Calculated properties

Q: What does r2SCAN+rVV10 give for K3Tl3CdI8 (R-3m)?
A: The calculated energy band gap is 2.60 eV.

Task: estimate the r2SCAN+rVV10 result for C9H6O3W (P21/m).
Answer: calculated energy band gap 2.89 eV

Q: What does HSE give for Ag3VO4 (C2/c)?
A: The calculated energy band gap is 2.05 eV.

Q: What does HSE give for PbCu2SiS4 (P3_221)?
A: The calculated energy band gap is 2.31 eV.
Experimentally, PbCu2SiS4 (α, trigonal) has a band gap of 1.69 eV.

Task: estimate the HSE result for Rb2LiCl3 (Cmcm).
Answer: calculated energy band gap 6.58 eV

Task: estimate the HSE result for Sr2CuGe2O7 (P-421m).
Answer: calculated energy band gap 3.81 eV

Task: estimate the HSE result for C5H9N9 (P2_1/m).
Answer: calculated energy band gap 4.37 eV

Task: estimate the HSE result for CaSc2HfS6 (R3).
Answer: calculated energy band gap 2.87 eV